According to r2SCAN+rVV10, MgSn2F10·2H2O [P-1] has a volumetric mass density of 3.95 g/cm3, an energy above the lowest-energy combination of other phases of -10 meV atom⁻¹ and a cohesive energy per atom of 4.14 eV atom⁻¹.
According to r2SCAN+rVV10, Na3Ba4CuTe4F4 [P-42m] has a volumetric mass density of 5.09 g/cm3, an energy above the lowest-energy combination of other phases of 36 meV atom⁻¹ and a cohesive energy per atom of 4.29 eV atom⁻¹.
According to r2SCAN+U, LiFeAs₂O₇ [C2, no. 5] has a volumetric mass density of 4.19 g/cm3 and an energy above the lowest-energy combination of other phases of -15 meV atom⁻¹.
According to r²SCAN, V₁₁Pt₅ [P4̄m2, no. 115] (non-spin-polarized) has a volumetric mass density of 11.55 g/cm3, a cohesive energy per atom of 5.47 eV atom⁻¹ and a density of states at the Fermi level of 1.083 per eV per atom.
According to r²SCAN, Dy₁₅H₄O₁₅F₁₁ [Cm, no. 8] has a volumetric mass density of 8.26 g/cm3 and an energy above the lowest-energy combination of other phases of 18 meV atom⁻¹.
At the r2SCAN+U+rVV10 level, Lu₂V₂Si₃O₁₂ [I4₁/acd, no. 142] shows a volumetric mass density of 5.78 g/cm3 and an energy above the lowest-energy combination of other phases of 38 meV atom⁻¹.
According to r²SCAN, KPb₅AlO₁₂ [C2/m, no. 12] has a volumetric mass density of 7.43 g/cm3, an energy above the lowest-energy combination of other phases of 44 meV atom⁻¹ and a cohesive energy per atom of 4.09 eV atom⁻¹.
At the r2SCAN0 level, Ba₂₄AuZr₅O₃₆ [P1̄, no. 2] shows a volumetric mass density of 6.29 g/cm3 and an energy above the lowest-energy combination of other phases of 68 meV atom⁻¹.
According to r²SCAN, ScZr2As3 [P4/nmm] has a volumetric mass density of 6.15 g/cm3, an energy above the lowest-energy combination of other phases of 34 meV atom⁻¹, a cohesive energy per atom of 5.39 eV atom⁻¹ and a density of states at the Fermi level of 0.44 per eV per atom.
According to r²SCAN, Mn4Rh3Te4 [I-42m] has a volumetric mass density of 7.69 g/cm3, an energy above the lowest-energy combination of other phases of 64 meV atom⁻¹, a cohesive energy per atom of 3.92 eV atom⁻¹ and a density of states at the Fermi level of 0.38 per eV per atom.
At the r²SCAN level, GdSnI₈O₂₃F [P1, no. 1] shows a volumetric mass density of 4.90 g/cm3, an energy above the lowest-energy combination of other phases of 39 meV atom⁻¹ and a cohesive energy per atom of 3.16 eV atom⁻¹.
According to r2SCAN+rVV10, Cs₂CoO₂ [I4/mmm, no. 139] has a volumetric mass density of 4.56 g/cm3, an energy above the lowest-energy combination of other phases of 50 meV atom⁻¹ and a cohesive energy per atom of 3.78 eV atom⁻¹.
At the r²SCAN level, CsCl-type TiRe shows a volumetric mass density of 13.00 g/cm3, an energy above the lowest-energy combination of other phases of 49 meV atom⁻¹, a cohesive energy per atom of 6.54 eV atom⁻¹ and a density of states at the Fermi level of 0.71 per eV per atom.
At the r2SCAN+U+rVV10 level, Tl₂₃Cu₇AuTcBr₄₈ [P1̄, no. 2] shows a volumetric mass density of 6.41 g/cm3, an energy above the lowest-energy combination of other phases of 26 meV atom⁻¹ and a density of states at the Fermi level of 0.11 per eV per atom.
According to GGA-PBEsol, LaSc₇In₈F₄₈ [R3̄, no. 148] has a volumetric mass density of 3.57 g/cm3 and an energy above the lowest-energy combination of other phases of 14 meV atom⁻¹.
At the r²SCAN level, Ti2BiO [Cmcm] shows a volumetric mass density of 7.47 g/cm3, an energy above the lowest-energy combination of other phases of 158 meV atom⁻¹, a cohesive energy per atom of 4.99 eV atom⁻¹ and a density of states at the Fermi level of 0.55 per eV per atom.